CoPtNi2Si4 [Amm2, #38] (Amm2 order with 50% unlike pairs) was studied in DFT-LDA (remark: doubtful: it includes the strain energy of another functional's geometry), where its energy relative to the I4mm order with 100% unlike pairs equals -19.98 meV/atom.